First-principles data

| Crystal | Symmetry | System | Functional | Result |
|---|---|---|---|---|
| galena (PbS) | Fm-3m | interstitial Cl | r²SCAN+rVV10 | Bader charge of the Cl atom (defect charge -1) -0.66 e |
| Ga7AlAs8 | F-43m | interstitial Cl, an ordered alloy | r2SCAN | Bader charge of the Cl atom (defect charge +1) -0.74 e; Bader charge of the Cl atom (defect charge -1) -0.87 e |